We ran PBE+D3 on an isolated sheet of rhombohedral ordered InSe0.5S0.5 (R3m, no. 160) (2 monolayers) (remark: doubtful) and found that its electron affinity is 4.54 eV.

When the (010) surface of RuMnO4 (Cmmm) (6.4 Å film) is calculated with MACE-MPA-0 (machine-learned potential), the surface energy is 0.32 J/m2.

We ran PBEsol on tetragonal Li3TlTe2Se (P4/mmm, no. 123) and found that its volume is 27.9 Å³/atom.

We ran PBE on the (0001) hexagonal Pd3Zn surface (P63/mmc, no. 194) (film thickness 9.0 Å) and found that its surface energy is 1.21 J/m2.

When neutral interstitial Be (Be_i) in cubic ordered BeTe0.25Se0.75 (P-43m, no. 215) (relative to the pure elements, supercell of 32 atoms) is calculated with PBEsol, the formation energy is 3.69 eV.

We ran optB88-vdW on the (100) surface of Ta2NbC3 (C2/m) (13.3 Å film) (remark: doubtful: it includes the strain energy of another functional's geometry) and found that its surface energy is 1.75 J/m2.

We ran PBEsol on the (10-10) hexagonal KSnAs surface (P63mc, no. 186) (film thickness 10.7 Å) and found that its work function is 3.10 eV.

When a slab cut parallel to the (11-20) plane of ordered Mg0.5Zn0.5O (≈8-Å-thick layer, film plane {110} in the underlying cubic frame) is calculated with PBEsol, the ionization potential is 5.53 eV.

When Sn substituting for In in YScInN3 (Imm2) (1 in 5) is calculated with PET-OMat-S (machine-learned potential), the substitution energy is 0.47 eV.

We ran PBEsol on Cd4S3Se (P3m1) and found that its theoretical widest gap near the Fermi level is 0.732 eV and its theoretical gap between filled and empty levels is 0.732 eV.

When a Sr-for-La substitution (SrLa) in monoclinic Ba2LaNbO6 (C2/m, no. 12) (1 out of 4) is calculated with vdW-DF, the net spin moment of the cell is 0.962 μB and the largest spin moment on one atom is 0.075 μB.

We ran AM05 on a Pd-for-Pt substitution (PdPt) in hexagonal NaPt3B (P6/mmm, no. 191) (1 out of 18) and found that its density of states within about 0.4 eV of the Fermi level is 0.289 states/eV per atom.